Computed values

In2Ga2TeSe5 (space group Cm, no. 8) by PBEsol+D3(BJ) (remark: doubtful: it includes the strain energy of another functional's geometry) => energy of mixing from InGaSe3 and InGaTe3 in the Cmc21 structure 2.737 meV/atom